DFT results

| Crystal | Case | Functional | Remark | Thermochemical threshold at 0 K [eV] |
|---|---|---|---|---|
| electron-induced dipolar dissociation of gaseous RuF3Cl into Cl⁻ and RuF3⁺ | - | CCSD(T)//ωB97X-D3(BJ) | not checked against measurements; some of this molecule's thresholds have a large triples correction; a ground state's spin is unsure | 9.57 |
| gas-phase dissociative electron attachment e⁻ + HfCp(NH2)2 → HfCp(NH2) + NH2⁻ | - | ωB97M-V//ωB97X-D3(BJ) | not checked against measurements; spin-contaminated | 3.67 |
| gas-phase dissociative ionization e⁻ + Zr(NEtMe)3 → Zr(NEtMe)2 + NEtMe⁺ (rearranged) + 2 e⁻ | - | r2SCAN-D4//ωB97X-D3(BJ) | not checked against measurements; a ground state's spin is unsure | 9.01 |
| electron-induced dipolar dissociation of gaseous FeCl(CO)4 into Cl⁻ and Fe(CO)4⁺ | - | PBE0-D3(BJ)//ωB97X-D3(BJ) | not checked against measurements; a ground state's spin is unsure | 6.84 |
| neutral loss of OH on electron ionization of gaseous BO(OH) (products: BO⁺ + OH + 2 e⁻) | - | CCSD(T)//ωB97X-D3(BJ) | not checked against measurements | 19.08 |
| gas-phase ion-pair formation e⁻ + GaMe3(NCMe) → GaMe3⁻ + MeCN⁺ + e⁻ | NCMe: acetonitrile | ωB97M-V//ωB97X-D3(BJ) | not checked against measurements | 12.49 |
| gas-phase dissociative ionization e⁻ + GaMe2(SiH3) → GaMe2⁺ + SiH3 + 2 e⁻ | - | r2SCAN-D4//ωB97X-D3(BJ) | not checked against measurements | 8.78 |
| gas-phase dissociative electron attachment e⁻ + ZrCl2(NMe2)2 → ZrCl2(NMe2)⁻ + NMe2 | - | B2GP-PLYP-D3(BJ)//ωB97X-D3(BJ) | not checked against measurements | 3.13 |
| the gas-phase dissociative ionization e⁻ + AlCl2(NHMe) → AlCl(NHMe)⁺ + Cl + 2 e⁻ | - | CCSD(T)//ωB97X-D3(BJ) | not checked against measurements | 12.29 |
| gas-phase dissociative ionization e⁻ + RuCpCl(CO) → RuCl(CO) + Cp⁺ + 2 e⁻ | - | ωB97M-V//ωB97X-D3(BJ) | not checked against measurements; a ground state's spin is unsure | 12.36 |
| gas-phase dissociative ionization e⁻ + nHexNH2 → NH2CH2CH2CH2CH2 + C2H5⁺ + 2 e⁻ | parent molecule: hexylamine | CCSD(T)//ωB97X-D3(BJ) | - | 11.83 |
| the gas-phase dissociative electron attachment e⁻ + Si(SiCl3)Cl2 → SiCl2⁻ + SiCl3 | - | B2GP-PLYP-D3(BJ)//ωB97X-D3(BJ) | not checked against measurements | 0.44 |